DFT results

Q: What does r2SCAN+rVV10 give for the band of the O-H stretch of hydrogen-bonded OH bonded to two Al (2 modes per cell) at the reacting site before the step O-H* + Hf(MeCp)2Me(OMe) → O-Hf(MeCp)2(OMe)* + CH4 on hydroxylated α-Al<sub>2</sub>O<sub>3</sub>(0001) surface with 15.3 bridging OH groups per nm² (1.4 nm² cell)?
A: The average length of the bonds undergoing the stretching vibration is 0.973 Å, the Cartesian IFC between the bonded atoms in the bond direction is 43.7 eV/Å² and the HB length (H...O) is 2.08 Å.

Q: What does r2SCAN+rVV10 give for the band of the Si-N stretch of NH2 bonded to Hf and Si (mixed with the motion of the slab's own bonds; 2 modes per cell) at the reacting site after the step N-H* + HfCl4 → N-HfCl3* + HCl on α-cristobalite SiO2(101) with 4.9 NH2 per nm² (1.6 nm² cell) (remark: one of several forms of this termination; the product may have lower forms)?
A: The average length of the bonds undergoing the stretching vibration is 1.740 Å, the Cartesian IFC between the bonded atoms in the bond direction is 18.2 eV/Å² and the contribution of the assigned motion to the band is 66 %.

Task: estimate the r2SCAN+rVV10 result for the band of the Si-H stretch of SiH3 bonded to Si (the higher in wavenumber of 2 such; one mode per cell) at the reacting site after the step Si2H6(g) → Si2H5* + H* (at the two atoms of one dimer (bare Si and bare Si)) on clean Si0.25Ge0.75(001)-2×1 (2.5 nm² cell) (remark: the product may have lower forms).
Answer: average length of the bonds undergoing the stretching vibration 1.484 Å and Cartesian IFC between the bonded atoms in the bond direction 16.6 eV/Å²

Q: What does r2SCAN+rVV10 give for the band of the antisymmetric Si-Cl stretch of Cl bonded to Si (one mode per cell) at the reacting site after the step SiH2Cl2(g) → SiHCl2* + H* (at the two atoms of one dimer (bare Si and bare Ge)) on clean Si(001)-(2×1) surface (2.4 nm² cell) (remark: the product may have lower forms)?
A: The average length of the bonds undergoing the stretching vibration is 2.049 Å and the Cartesian IFC between the bonded atoms in the bond direction is 14.9 eV/Å².

Q: What does rev-vdW-DF2 give for the band of the Si-H stretch of SiH3 bonded to N (2 modes per cell) at the reacting site after the step N-H* + SiH3(NiPr2) → N-SiH3* + HNiPr2 on β-Si<sub>3</sub>N<sub>4</sub>(0001) with NH<sub>2</sub> and NH coverages of 6.0 and 6.0 nm⁻² (1.5 nm² cell) (remark: the product may have lower forms)?
A: The average length of the bonds undergoing the stretching vibration is 1.499 Å.

Q: What does PBEsol give for the band of the symmetric C-H stretch of CH3 bonded to Si (the higher in wavenumber of 2 such; one mode per cell) at the reacting site after the step O-H* + SiMe2(NMe2)2 → O-SiMe2(NMe2)* + HNMe2 on hydroxylated monoclinic HfO2(-111), with 2.3 terminal OH and 2.3 bridging OH per nm² (1.3 nm² cell) (remark: the product may have lower forms)?
A: The average length of the bonds undergoing the stretching vibration is 1.104 Å.

Q: What does r2SCAN+rVV10 give for the band of the C-H stretch of CH2 bonded to C and N (mixed with the symmetric C-H stretch of CH3 bonded to N; the lower in wavenumber of 2 such; one mode per cell) at the reacting site after the step O-H* + Hf(NEtMe)4 → O-Hf(NEtMe)3* + HNEtMe on Ge(100)-(2×1), with one OH and one H on each dimer, and every OH on the same side of the row (1.3 nm² cell) (remark: the product may have lower forms)?
A: The average length of the bonds undergoing the stretching vibration is 1.103 Å, the Cartesian IFC between the bonded atoms in the bond direction is 27.0 eV/Å² and the contribution of the assigned motion to the band is 48 %.